DFT results

Compound	Symmetry	Case	Functional	Remark	Energy referenced to the state obtained from a ferromagnetic (FM) initial guess [meV per Cr atom]
KLaCrO4	Cmmm	spins alternating (001) planes	DFT-PBEsol	doubtful: it includes the strain energy of another functional's geometry	2.45
CuAl2-type CrSb2	-	AFM stacking of FM (100) layers	MS2	doubtful: it includes the strain energy of another functional's geometry	69.92
NiAs-type CrSb	-	AFM stacking of FM (0001) layers	DFT-PBE	doubtful: it includes the strain energy of another functional's geometry	-107.7
CrTaO4	I41md, no. 109	AFM stacking of FM (001) layers	DFT-PBE	doubtful: it includes the strain energy of another functional's geometry	17.92